DFT results

Within r2SCAN, anatase-type tantalum oxide nitride is found to have a shear modulus G of 73 GPa and a Young's modulus of 198 GPa.
LiBi2Te4 (space group R-3m) was studied in r2SCAN, where its ρ equals 6.91 g/cm^3, its E_compound − E_competing phases equals 78 meV/atom, its cohesive energy (E_coh) equals 2.55 eV atom⁻¹ and its density of states at the Fermi level equals 0.66 per eV per atom.